Simulation summary

| formula | symmetry | case | theory | remark | surface energy [J m-2] |
|---|---|---|---|---|---|
| CuSb | P63/mmc | (11-22) surface | r2SCAN meta-GGA | - | 0.6 |
| NaAg15Cd8Si8S32 | P1, #1 | (100) slab | r2SCAN meta-GGA | - | 0.3 |
| Zr3S | Cmcm | (041) surface | r2SCAN+rVV10 | - | 1.7 |
| NiCu4Al5 | C2/m, #12 | (201) slab, NM calculation | r2SCAN meta-GGA | - | 1.8 |
| Sr2NbMoO6 | C2/m | (11-2) surface | r2SCAN+rVV10 | - | 1.7 |
| MgAl2Te4 | I-4, #82 | (100) slab | r2SCAN+rVV10 | - | 0.6 |
| LuYO2F2 | R3m | (01-12) surface | r2SCAN meta-GGA | - | 0.9 |
| Ca3TeO6 | P2_1/c, #14 | (011) slab | r2SCAN meta-GGA | - | 1.3 |
| V5C2 | C2/m, #12 | (021) slab | r2SCAN meta-GGA | - | 3.0 |
| Ca3PdP2 | Pnma, #62 | (102) slab | r2SCAN meta-GGA | - | 0.9 |
| Hf8ON2 | C2/m, #12 | (001) slab | r2SCAN+rVV10 | - | 2.1 |
| Sn3WO6 | C2/c, #15 | (110) slab | r2SCAN+U | perhaps lowered by a distortion | 0.2 |
| SrAl12 | I4/mmm, #139 | (111) slab | r2SCAN meta-GGA | - | 0.9 |
| 3R β-CuSCN | - | (11-20) slab | r2SCAN meta-GGA | - | 0.1 |
| Ag16Cu8IrP7Se32 | P1, #1 | (01-1) slab | r2SCAN meta-GGA | - | 0.3 |
| Al4Si | I4/m | (121) surface | r2SCAN meta-GGA | - | 0.8 |
| TiNbP | Pnma | (210) surface | r2SCAN+rVV10 | - | 2.3 |
| Ag2Ga2TeSe3 | C2, #5 | (101) slab | r2SCAN meta-GGA | - | 0.3 |
| BiO2 | C2/c | (111) surface | r2SCAN meta-GGA | - | 0.9 |
| Al3GeCN3 | Pm | (011) surface | r2SCAN meta-GGA | may be polar | 2.5 |
| MgPd2Sb | Fm-3m | (110) surface | r2SCAN+rVV10 | - | 1.0 |
| YRu3Si2 | P6/mmm, #191 | (11-21) slab | DFT (PBEsol) | - | 2.0 |
| Nb3SnH | Ama2 | (013) surface | r2SCAN meta-GGA | - | 2.1 |
| PbZrO3 | Amm2 | (100) surface | r2SCAN+rVV10 | - | 1.1 |